Relaxed structures from a DFT study of SiH3N(CH3)2 adsorbed on Si-terminated MnP-type RhSi(011) (axes b < a < c) precovered with 10.1 F per nm²

They can include metastable forms and reference structures, such as a clean host or a free molecule. Learned potentials proposed many of the starting structures, and made any amorphous part.

A slab (C2F16H9NRh48Si49), relaxed in rev-vdW-DF2 with the first 48 atoms held:
125
Lattice="13.2151 0 0 -5.5688 11.9845 0 0 0 27.5" pbc="T T F"
Si 12.645 1.027 6
Si 5.431 1.414 6
Si 7.949 4.023 6
Si 0.735 4.41 6
Si 3.253 7.019 6
Si 9.255 7.406 6
Si -1.443 10.016 6
Si 4.559 10.403 6
Rh 10.353 0.718 6.726
Rh 1.421 2.201 6.726
Rh 5.657 3.714 6.726
Rh 9.94 5.197 6.726
Rh 0.961 6.71 6.726
Rh 5.244 8.194 6.726
Rh -3.735 9.707 6.726
Rh 0.548 11.19 6.726
Rh 3.475 0.243 6.992
Rh 7.711 1.756 6.992
Rh -1.221 3.239 6.992
Rh 3.015 4.752 6.992
Rh 7.298 6.235 6.992
Rh -1.681 7.748 6.992
Rh 2.602 9.231 6.992
Rh 6.838 10.744 6.992
Si 3.701 2.543 7.718
Si 9.702 2.93 7.718
Si -0.995 5.539 7.718
Si 5.006 5.926 7.718
Si 7.524 8.535 7.718
Si 0.31 8.922 7.718
Si 2.828 11.531 7.718
Si -4.386 11.918 7.718
Si 0.161 2.173 8.795
Si 6.162 2.559 8.795
Si 8.68 5.169 8.795
Si 1.466 5.556 8.795
Si 3.984 8.165 8.795
Si -3.23 8.552 8.795
Si -0.712 11.161 8.795
Si 5.289 11.548 8.795
Rh 6.848 0.35 9.521
Rh 11.084 1.863 9.521
Rh 2.152 3.346 9.521
Rh 6.388 4.859 9.521
Rh -2.544 6.343 9.521
Rh 1.692 7.856 9.521
Rh 5.975 9.339 9.521
Rh -3.004 10.852 9.521
Rh 8.448 2.92 9.739
Rh 8.066 7.399 9.74
Rh -0.969 8.907 9.715
Rh 3.369 10.385 9.732
Rh 4.231 1.393 9.755
Rh -0.484 4.369 9.751
Rh 3.716 5.889 9.756
Rh 7.589 11.942 9.785
Si -0.268 6.706 10.444
Si 5.749 7.065 10.434
Si 1.079 10.062 10.445
Si 9.141 0.698 10.527
Si 1.968 1.119 10.497
Si 10.449 4.094 10.524
Si 8.236 9.72 10.489
Si 4.435 3.714 10.552
Si 11.67 0.703 11.62
Si 0.84 3.38 11.638
Si 6.978 3.727 11.594
Si -2.449 9.757 11.622
Si 5.567 0.533 11.715
Si 9.434 6.342 11.658
Si 2.256 6.701 11.701
Si 4.715 9.344 11.687
Rh 3.282 0.041 12.14
Rh -1.746 7.567 12.149
Rh 7.657 1.472 12.2
Rh 2.845 4.383 12.224
Rh 7.1 6.114 12.173
Rh 2.379 9.107 12.189
Rh 6.73 10.395 12.19
Rh 11.671 3.088 12.301
Rh 0.676 1.172 12.387
Rh 9.165 4.166 12.423
Rh 0.281 5.661 12.376
Rh 4.534 7.13 12.38
Rh 8.824 8.571 12.441
Rh -0.178 10.133 12.371
Rh 5.078 2.85 12.576
Rh 4.11 11.552 12.583
Si 0.473 7.94 13.239
Si 1.792 11.258 13.244
Si 6.559 8.157 13.279
Si 10.324 1.634 13.665
Si 5.915 4.825 13.773
Si 2.709 3.238 14.279
Si -1.592 4.397 14.278
F -2.205 5.916 14.289
Si -4.093 10.008 14.251
H 4.254 11.049 14.338
F -2.817 11.066 14.277
F 1.486 2.103 14.374
F 9.033 2.223 14.493
F 7.941 11.099 14.534
F 3.935 2.215 14.698
F 4.803 5.581 14.696
F -0.069 4.675 14.776
F 1.512 11.422 14.834
F 11.276 1.154 14.891
F 6.866 4.201 14.921
F 0.574 7.892 14.851
F 6.382 8.301 14.886
F 10.946 3.793 15.599
F 2.506 4.075 15.618
F -3.909 9.234 15.633
H 3.814 9.147 15.784
Si 4.455 10.482 15.874
H 5.919 10.575 16.032
H 1.949 10.209 17.142
N 3.688 11.41 17.078
H 9.268 1.544 17.211
H 10.874 0.773 17.283
H 1.651 11.963 17.285
C 9.826 0.669 17.587
C 2.338 11.146 17.56
H 9.773 0.672 18.689
H 2.355 11.063 18.66

A slab (C2F16H9NRh48Si49), relaxed in rev-vdW-DF2 with the first 48 atoms held:
125
Lattice="13.2151 0 0 -5.5688 11.9845 0 0 0 27.5" pbc="T T F"
Si 12.645 1.027 6
Si 5.431 1.414 6
Si 7.949 4.023 6
Si 0.735 4.41 6
Si 3.253 7.019 6
Si 9.255 7.406 6
Si -1.443 10.016 6
Si 4.559 10.403 6
Rh 10.353 0.718 6.726
Rh 1.421 2.201 6.726
Rh 5.657 3.714 6.726
Rh 9.94 5.197 6.726
Rh 0.961 6.71 6.726
Rh 5.244 8.194 6.726
Rh -3.735 9.707 6.726
Rh 0.548 11.19 6.726
Rh 3.475 0.243 6.992
Rh 7.711 1.756 6.992
Rh -1.221 3.239 6.992
Rh 3.015 4.752 6.992
Rh 7.298 6.235 6.992
Rh -1.681 7.748 6.992
Rh 2.602 9.231 6.992
Rh 6.838 10.744 6.992
Si 3.701 2.543 7.718
Si 9.702 2.93 7.718
Si -0.995 5.539 7.718
Si 5.006 5.926 7.718
Si 7.524 8.535 7.718
Si 0.31 8.922 7.718
Si 2.828 11.531 7.718
Si -4.386 11.918 7.718
Si 0.161 2.173 8.795
Si 6.162 2.559 8.795
Si 8.68 5.169 8.795
Si 1.466 5.556 8.795
Si 3.984 8.165 8.795
Si -3.23 8.552 8.795
Si -0.712 11.161 8.795
Si 5.289 11.548 8.795
Rh 6.848 0.35 9.521
Rh 11.084 1.863 9.521
Rh 2.152 3.346 9.521
Rh 6.388 4.859 9.521
Rh -2.544 6.343 9.521
Rh 1.692 7.856 9.521
Rh 5.975 9.339 9.521
Rh -3.004 10.852 9.521
Rh 4.227 1.39 9.737
Rh -0.483 4.374 9.749
Rh 8.053 7.375 9.712
Rh -0.963 8.901 9.743
Rh 3.36 10.375 9.734
Rh 8.454 2.935 9.764
Rh 3.73 5.899 9.761
Rh 7.589 11.938 9.79
Si 9.127 0.704 10.475
Si 1.97 1.104 10.507
Si 4.432 3.708 10.544
Si 10.454 4.104 10.518
Si -0.259 6.697 10.497
Si 5.75 7.079 10.452
Si 8.247 9.689 10.512
Si 1.064 10.08 10.492
Si 11.681 0.748 11.645
Si 0.841 3.412 11.629
Si 6.927 3.721 11.593
Si -2.407 9.746 11.628
Si 5.503 0.561 11.68
Si 9.446 6.367 11.654
Si 2.28 6.721 11.699
Si 4.724 9.414 11.7
Rh 11.773 3.045 12.147
Rh 3.213 0.013 12.206
Rh 7.651 1.457 12.198
Rh 2.83 4.422 12.197
Rh 7.114 6.133 12.175
Rh 2.375 9.033 12.168
Rh 6.766 10.432 12.224
Rh -1.741 7.515 12.262
Rh 0.7 1.171 12.405
Rh 9.097 4.043 12.413
Rh 4.576 7.181 12.407
Rh 0.325 5.735 12.48
Rh 8.84 8.609 12.477
Rh -0.142 10.193 12.456
Rh 4.192 11.733 12.453
Rh 5.039 2.862 12.593
Si 0.469 8.015 13.312
Si 6.591 8.222 13.325
Si 9.501 1.826 13.729
Si -3.777 10.653 13.678
Si 1.414 11.602 13.668
Si 5.861 4.856 13.756
F 11.031 2.38 14.203
Si 2.551 3.499 14.316
Si -2.091 6.334 14.267
F 1.439 2.262 14.418
F 9.889 5.228 14.351
F 2.605 10.797 14.469
F -5.004 11.407 14.493
F -0.891 5.334 14.743
F 4.742 5.582 14.696
F 6.153 0.205 14.925
F 3.833 2.692 14.939
F 6.85 4.269 14.891
F 0.647 7.965 14.915
F 6.441 8.364 14.925
F -2.904 10.167 14.955
F 8.929 1.705 15.226
F 2.072 4.444 15.51
F -2.394 7.235 15.549
H 3.545 0.332 16.112
H 1.06 0.161 16.848
C 3.787 0.301 17.192
H -0.795 11.822 17.305
H 3.84 1.349 17.538
H -3.35 8.954 17.736
C 1.452 0.15 17.884
N -2.788 11.561 17.935
H 1.469 1.195 18.241
H -1.104 9.647 18.474
Si -2.56 9.932 18.541
H -4.815 11.562 18.51
H -3.061 9.89 19.946

A slab (F16Rh48Si48), relaxed in rev-vdW-DF2 with the first 48 atoms held:
112
Lattice="13.2151 0 0 -5.5688 11.9845 0 0 0 27.5" pbc="T T F"
Si 12.645 1.027 6
Si 5.431 1.414 6
Si 7.949 4.023 6
Si 0.735 4.41 6
Si 3.253 7.019 6
Si 9.255 7.406 6
Si -1.443 10.016 6
Si 4.559 10.403 6
Rh 10.353 0.718 6.726
Rh 1.421 2.201 6.726
Rh 5.657 3.714 6.726
Rh 9.94 5.197 6.726
Rh 0.961 6.71 6.726
Rh 5.244 8.194 6.726
Rh -3.735 9.707 6.726
Rh 0.548 11.19 6.726
Rh 3.475 0.243 6.992
Rh 7.711 1.756 6.992
Rh -1.221 3.239 6.992
Rh 3.015 4.752 6.992
Rh 7.298 6.235 6.992
Rh -1.681 7.748 6.992
Rh 2.602 9.231 6.992
Rh 6.838 10.744 6.992
Si 3.701 2.543 7.718
Si 9.702 2.93 7.718
Si -0.995 5.539 7.718
Si 5.006 5.926 7.718
Si 7.524 8.535 7.718
Si 0.31 8.922 7.718
Si 2.828 11.531 7.718
Si -4.386 11.918 7.718
Si 0.161 2.173 8.795
Si 6.162 2.559 8.795
Si 8.68 5.169 8.795
Si 1.466 5.556 8.795
Si 3.984 8.165 8.795
Si -3.23 8.552 8.795
Si -0.712 11.161 8.795
Si 5.289 11.548 8.795
Rh 6.848 0.35 9.521
Rh 11.084 1.863 9.521
Rh 2.152 3.346 9.521
Rh 6.388 4.859 9.521
Rh -2.544 6.343 9.521
Rh 1.692 7.856 9.521
Rh 5.975 9.339 9.521
Rh -3.004 10.852 9.521
Rh 8.068 7.395 9.738
Rh -0.97 8.913 9.701
Rh 3.354 10.361 9.703
Rh 4.234 1.393 9.757
Rh 8.457 2.942 9.757
Rh -0.488 4.362 9.766
Rh 3.717 5.89 9.759
Rh 7.593 11.938 9.78
Si -0.264 6.707 10.443
Si 5.754 7.056 10.443
Si 1.065 10.068 10.449
Si 9.109 0.713 10.467
Si 1.969 1.123 10.499
Si 10.465 4.098 10.545
Si 8.242 9.713 10.485
Si 4.44 3.714 10.556
Si 11.694 0.68 11.606
Si 6.988 3.738 11.612
Si -2.449 9.791 11.632
Si 5.577 0.551 11.732
Si 0.809 3.383 11.654
Si 9.459 6.347 11.688
Si 2.236 6.682 11.709
Si 4.707 9.304 11.674
Rh -1.749 7.603 12.122
Rh 3.29 0.067 12.151
Rh 7.666 1.472 12.204
Rh 2.824 4.376 12.21
Rh 7.111 6.122 12.186
Rh 2.372 9.093 12.168
Rh 6.715 10.384 12.174
Rh 11.648 2.971 12.334
Rh 0.692 1.166 12.394
Rh 9.186 4.167 12.439
Rh 0.244 5.684 12.394
Rh 4.53 7.108 12.388
Rh 8.825 8.58 12.444
Rh -0.167 10.162 12.39
Rh 4.093 11.539 12.378
Rh 5.077 2.864 12.585
Si 0.442 7.956 13.253
Si 6.558 8.16 13.3
Si 1.844 11.227 13.271
Si 10.277 1.456 13.687
Si 5.922 4.834 13.785
Si 2.686 3.29 14.294
Si -4.114 10.027 14.253
F -2.862 11.113 14.263
F 1.492 2.124 14.384
Si -1.511 3.99 14.448
F 9.109 2.263 14.506
F 7.89 11.089 14.498
F -0.21 4.945 14.676
F 10.464 5.007 14.679
F 4.785 5.575 14.684
F 3.937 2.333 14.76
F 11.058 0.699 14.872
F 6.869 4.213 14.929
F 0.546 7.913 14.857
F 6.359 8.36 14.885
F 1.693 11.389 14.864
F 2.39 4.172 15.583
F -3.908 9.257 15.627
F 11.742 3.099 15.765
